Simulation summary

DFT (PBEsol) run on orthorhombic FeCoB2 (Amm2) finished: electronic DOS in a window of about ±0.4 eV centered on the Fermi energy = 0.750 states/eV per atom, spin polarization near the Fermi level = -16.64 %, maximum local spin moment = 0.795 Bohr magnetons
DFT (PBEsol) run on tetragonal PdCu4 (P42/m) finished: electronic DOS in a window of about ±0.4 eV centered on the Fermi energy = 0.323 states/eV per atom
hybrid DFT (HSE06) run on triclinic CoNiAl12 (P-1), uniaxial strain ∥ [001]: +1.2% finished: electronic DOS in a window of about ±0.4 eV centered on the Fermi energy = 0.300 states/eV per atom
DFT (r2SCAN) run on hexagonal TiAlB4 (P6/mmm), +3% (11-20) biaxial strain finished: electronic DOS in a window of about ±0.4 eV centered on the Fermi energy = 0.202 states/eV per atom, strain-induced change in total energy = 25.24 meV atom⁻¹, average of the two in-plane principal stresses (tension taken as positive) = 15.03 GPa
rVV10 run on monoclinic C10H4Sb2S2 (P21/c) finished: electronic DOS in a window of about ±0.4 eV centered on the Fermi energy = 0.097 states/eV per atom
DFT (r2SCAN) run on m-Nb12O29, +1.6% (100) biaxial strain finished: electronic DOS in a window of about ±0.4 eV centered on the Fermi energy = 0.179 states/eV per atom, strain-induced change in total energy = 6.334 meV atom⁻¹, average of the two in-plane principal stresses (tension taken as positive) = 4.467 GPa
TM run on monoclinic V10Fe (C2/m) finished: electronic DOS in a window of about ±0.4 eV centered on the Fermi energy = 1.323 states/eV per atom
hybrid DFT (HSE06) run on rhombohedral Zr2Ti2Ru3N7 (R3m), -0.5% (0001) biaxial strain finished: electronic DOS in a window of about ±0.4 eV centered on the Fermi energy = 0.122 states/eV per atom, strain-induced change in total energy = 1.107 meV atom⁻¹, average of the two in-plane principal stresses (tension taken as positive) = -3.326 GPa